Computed values

PuPbAgO$_5$ (C2/c) by r2SCAN+U -> maximum sphere-projected spin moment 1.15 Bohr magnetons, energy by which the best altermagnetic configuration is favored over the best non-altermagnetic one -1.0 meV per magnetic atom